Calculated properties

Al3CuPd2 (110) (P4/mmm), 8.6 Å slab; r²SCAN; density of states within about 0.2 eV of the Fermi level 0.302 states/eV per atom
HfCo2P2 (P-3m1), neutral Co vacancy, 30-atom cell, from the pure elements; HSE (remark: doubtful: it includes the strain energy of another functional's geometry); formation energy 0.8 eV
HfSe3Te3Zr2 (Cm); r2SCAN+D3(BJ); computed band gap 0.0 eV
AgCu3Ga4O8 (R-3m); OFR2; computed band gap 0.8 eV
CaZnSiGeN4 (I-4); LDA; volume 12 Å³/atom
BaCa2MgO8Si2 (P-3); LDA (remark: doubtful: it includes the strain energy of another functional's geometry); formation energy -3.5 eV/atom
Ge4Pd3PtZr4 (Pm); MACE-MPA-0 (machine-learned potential); formation energy -0.9 eV/atom
Ag3Al4Ba2Sn (C222), indium-on-aluminum substitution (In_Al) (site 3 of 3), 1/12 substitution; r2SCAN+SOC (remark: doubtful: it includes the strain energy of another functional's geometry); substitution energy -0.4 eV
C3HfNTi3 (R3m), zirconium-on-hafnium substitution (Zr_Hf), 1/4 substitution; GGA-PBEsol; density of states within about 0.4 eV of the Fermi level 0.200 states/eV per atom
Ca2O3Sr (P-3m1), indium-on-calcium substitution (In_Ca), 1/8 substitution; HLE16; computed widest gap near the Fermi level 2.291 eV; computed gap between filled and empty levels 0.537 eV
B6Y (Pm-3m), indium-on-yttrium substitution (In_Y), 1/8 substitution; r2SCAN+SOC; substitution energy 4.1 eV
DyNbO4 (C2/c); MACE-MPA-0+D3(BJ) (machine-learned potential); volume 13 Å³/atom
S2Sn (I41/amd), lithium-on-tin substitution (Li_Sn), 1/8 substitution; HSE; computed widest gap near the Fermi level 1.551 eV; computed gap between filled and empty levels 0.000 eV [experiment: undoped S2Sn (2H, P-3m1): band gap = 2.2 eV (indirect)]
B2 PdAl (Pm-3m), Bi substituting for Al, 1 in 16; rev-vdW-DF2; density of states within about 0.4 eV of the Fermi level 0.329 states/eV per atom
IrPt3 (Pm-3m); PET-OMat-S (machine-learned potential); volume 15 Å³/atom
CN3Nb2Ti2 (P4mm); r²SCAN; density of states within about 0.4 eV of the Fermi level 0.428 states/eV per atom
Mg3Pd4Al2 (P-3m1), Ag substituting for Pd (8-fold site), 1 in 16; N12; density of states within about 0.4 eV of the Fermi level 0.365 states/eV per atom
PtRu6Ta5 (001) (Immm), 6.3 Å slab; optPBE-vdW (remark: doubtful: it includes the strain energy of another functional's geometry); surface energy 2.8 J/m2
BBrMg2N2, (010) film, approximately 10 Å thick, with Ga on the outermost B sites; optB86b-vdW; electron affinity 3.3 eV
stannite CdCu2S4Sn (I-42m), molybdenum-on-tin substitution (Mo_Sn), 1/5 substitution; LDA (remark: doubtful: the moment doesn't fit the electron count, so bands are partly filled on this k-mesh); net spin moment of the cell 1.801 μB; largest spin moment on one atom 1.248 μB
Ag6InSr2 (P-3m1); TM (remark: doubtful: it includes the strain energy of another functional's geometry); formation energy -0.1 eV/atom
C3Hf3NZr (Cm), phosphorus-on-nitrogen substitution (P_N) (next to 3 Hf and 3 Zr), 1/6 substitution; GGA-PBEsol (remark: doubtful: it relaxed to a cell whose proportions differ from the given one's by over 8%); substitution energy 2.6 eV
BMg2Ni3 (R-3m), neutral nickel-on-magnesium antisite defect (Ni_Mg), 24-site supercell, all Δμ = 0 relative to the elemental phases; LDA (remark: doubtful: it includes the strain energy of another functional's geometry); formation energy 0.8 eV
Ge6Hf5Mo5 (P321), silicon-on-germanium substitution (Si_Ge) (next to 2 Ge, 5 Hf and 4 Mo), 1/12 substitution; r²SCAN; substitution energy -0.4 eV
AlRu2Si (110) (P4/mmm), 4.1 Å slab; rVV10 (remark: doubtful: it includes the strain energy of another functional's geometry); surface energy 2.3 J/m2
Al3IrTi (Pm-3m), neutral hydrogen interstitial (H_i), supercell of 30 atoms; LDA; density of states within about 0.4 eV of the Fermi level 0.910 states/eV per atom; net spin moment of the cell 0.011 μB; largest spin moment on one atom 0.001 μB
PbS2Sn (R-3m), copper-on-tin substitution (Cu_Sn), 25% Cu doping; r²SCAN; lattice constant a 4.048 Å; mean distance from the doped site to its 6 nearest neighbours 2.778 Å; change in volume per atom -3.871 %
Hf2Ir3Mg (110) (P4/mmm), 6.7 Å slab; r²SCAN; work function 4.5 eV
TaMoN (P4/nmm), V substituting for Ta, 1 in 8; HISS; density of states within about 0.4 eV of the Fermi level 0.219 states/eV per atom
TeY8 (P-62m), neutral xenon interstitial (Xe_i), 27-atom host supercell, Y-rich regime; r²SCAN; formation energy 4.3 eV
GeSbTe (Pnna), sheet, layer number N = 1; r2SCAN+D3(BJ); cleavage energy 0.3 J/m2
CrPt14Rh (P4/mmm), neutral missing platinum atom (V_Pt) (site 2 of 5), supercell of 32 atoms; GGA-PBEsol; density of states within about 0.4 eV of the Fermi level 1.372 states/eV per atom; spin polarisation near the Fermi level 15.03 %